| Crystal | Space group | Theory | Result |
|---|---|---|---|
| Pb3Zr2TiO9 | Cm | r2SCAN shifted to the HSE06 gap | refractive index at long wavelengths 2.32; electronic permittivity 5.39; refractive index at 589 nm 2.40; birefringence at long wavelengths 0.072; birefringence at 589 nm 0.087; Abbe number 22 |
| VSbO2Cl | P2_1/m | r2SCAN+U shifted to the HSE06 gap | refractive index at long wavelengths 2.22; electronic permittivity 4.93; refractive index at 589 nm 2.33; birefringence at long wavelengths 0.119; birefringence at 589 nm 0.141; onset of direct absorption at 1 per μm 2.50 eV |
| C8H12Ag2N4O6S | C2/c | r2SCAN+rVV10 shifted to the HSE06 gap | refractive index at long wavelengths 1.79; electronic permittivity 3.19; refractive index at 589 nm 1.84; birefringence at long wavelengths 0.115; birefringence at 589 nm 0.123; Abbe number 16 |
| RbAgGeF6 | P312 | r2SCAN shifted to the HSE06 gap | refractive index at long wavelengths 1.41; electronic permittivity 1.99; refractive index at 589 nm 1.42; birefringence at long wavelengths 0.008; birefringence at 589 nm 0.009; Abbe number 84 |
| RbNpVCl6 | P-31c | r2SCAN+U+rVV10 shifted to the HSE06 gap | refractive index at long wavelengths 1.66; electronic permittivity 2.76; refractive index at 589 nm 1.68; birefringence at long wavelengths 0.047; birefringence at 589 nm 0.055; Abbe number 40 |
| NaCeBrCl4 | C2/m | r2SCAN+rVV10 shifted to the HSE06 gap | refractive index at long wavelengths 1.84; electronic permittivity 3.40; refractive index at 589 nm 1.97; birefringence at long wavelengths 0.079; birefringence at 589 nm 0.111; onset of direct absorption at 1 per μm 2.78 eV |
| BiGa2Se4 | P4/nnc | r2SCAN+rVV10 shifted to the HSE06 gap | refractive index at long wavelengths 2.87; electronic permittivity 8.21; refractive index at 589 nm 3.18; birefringence at long wavelengths 0.077; birefringence at 589 nm 0.126; Abbe number 6.7 |
| Li6NBrCl2 | C2/m | r2SCAN shifted to the HSE06 gap | refractive index at long wavelengths 1.75; electronic permittivity 3.07; refractive index at 589 nm 1.80; birefringence at long wavelengths 0.035; birefringence at 589 nm 0.040; Abbe number 21 |